Simulation summary

Fe5SiAs (P4/mmm, No. 123), -3% isotropic strain within the (001) plane by PBEsol → V/N 11.9 A^3/atom
SrCa2Sb2 (P-3m1, No. 164) by HSE06 → calculated Eg^dir 2.379 eV
ordered Sc0.25Al0.75N (P3m1, No. 156), (0001) biaxial strain, ε∥ = +1%, ε⊥ = 0 by vdW-DF2 → E_strain 2.777 meV atom⁻¹, average in-plane stress (σxx + σyy)/2 (tensile > 0) 3.825 GPa
ordered Sn0.5Ge0.5S0.25Se0.75 (Pm, No. 6), (001) biaxial strain, ε∥ = +3%, ε⊥ = 0 by rev-vdW-DF2 → calculated Eg^dir 1.088 eV
Sc4In2AlN7 (R3m) by PET-MAD-S 1.6+D3(BJ) (machine-learned potential) → V/N 11.1 A^3/atom
RbMgSbI6 (P312, No. 149) by PBEsol (remark: without LO-TO splitting) → highest-frequency Γ mode without LO–TO splitting 218 cm^-1
SrMg2AsSb (P3m1, No. 156) by r2SCAN → calculated Eg^dir 1.512 eV
LaPtI (P-3m1), +1.5% biaxial strain in the (0001) plane by HSE06+D3 → lowest zone-center optical phonon frequency (negative if imaginary) 40.76 cm^-1
Ta2Nb4C3 (P-3m1, No. 164) by LDA → electronic density of states near the Fermi level (within about 0.2 eV) 0.357 states/eV per atom
Sc3InAl2N6 (P-3m1, No. 164) by PBEsol → static refractive index n(0) averaged over directions 2.887
Ga3AsBi2 (I-4m2) by HSE06 → calculated bandgap 0.00 eV
Cu2NiCo (P4/mmm, No. 123) by HSE06 → V/N 12.1 A^3/atom
VCu2 (Cmcm, No. 63) by BLYP (remark: doubtful: it includes the strain energy of another functional's geometry) → formation enthalpy 0.19 eV atom⁻¹
beta-silicon nitride, at a pressure of 3 GPa by HSE06 → calculated bandgap 5.85 eV [expt.: Si3N4 (amorphous) at ambient pressure: band gap 5.0 eV (298 K)]
Mg2HgZn3Se6 (P3m1), on the lattice of Mg2HgZn3S6 by GW (G0W0@r²SCAN) → calculated Eg^dir 1.946 eV
ZnCd5S4Te2 (P1) by PBEsol → formation enthalpy -0.55 eV atom⁻¹
ScAsSe3 (P21/m, No. 11) by PBEsol → formation enthalpy -0.89 eV atom⁻¹
HfTi2Zn (P4/mmm, No. 123) by PBEsol → formation enthalpy -0.10 eV atom⁻¹
NbZr2 (P6/mmm, No. 191), in the HfZr2 lattice by r2SCAN (remark: without LO-TO splitting) → highest-frequency Γ mode without LO–TO splitting 149 cm^-1
Cu2In (C2/c, No. 15), -1.2% isotropic strain within the (010) plane by CHGNet 0.3.0 (machine-learned potential) → lowest zone-center optical phonon frequency (negative if imaginary) 33.60 cm^-1
MgScInSi (Pmmm, No. 47), in the MgScInAl lattice by r2SCAN → bulk resistivity at room temperature 21.4 μΩ·cm
ordered HfSe1.5Te0.5 (P3m1, No. 156), [1-100] axis strained uniaxially by -2.25% by rVV10 → calculated bandgap 0.00 eV
La4NiPt3Si4 (C2, No. 5), at a pressure of 1 GPa by r2SCAN → distance from platinum to the furthest atom in its first coordination sphere 2.479 angstrom, relative volume change -0.904 %
AlSnO3 (P-31m) by DD-PBE0+SOC → calculated Eg^dir 4.299 eV